Computed values

Calculations on TiSi₇C₈ (P3m1) with PBE yield a theoretical minimum vertical band gap of 1.208 eV. With PBEsol, we obtain for MoWO₆ (P2₁) (biaxial ε_∥ = -2%, (001) plane) a theoretical minimum vertical band gap of 1.383 eV.